First-principles data

Task: estimate the transition-state theory on HSE06-D3(BJ)//r2SCAN+rVV10 result for the reaction [C6H6N]* + Ru(EtCp)2 → EtCp* + [C6H6N]Ru(EtCp) (Ru(EtCp)2 = bis(ethylcyclopentadienyl)ruthenium) at a full inhibitor layer of aniline (bound by aniline + OH* → C6H6N* + H2O; 4.6 per nm²), less one molecule per cell, on OH-terminated monoclinic HfO<sub>2</sub>(-111) (2.3 terminal and 2.3 bridging OH nm⁻²) (1.31 nm² cell, gas at 10 Pa) (remark: not checked against measurements; from a constrained structure, not a true saddle; the final products' energy is unknown; with estimated vibrations).
Answer: log10 of the net turnover frequency in s⁻¹ at 150 °C, neglecting competing reactions -68.9, log10 of the net turnover frequency in s⁻¹ at 250 °C, neglecting competing reactions -56.0 and log10 of the net turnover frequency in s⁻¹ at 350 °C, neglecting competing reactions -47.2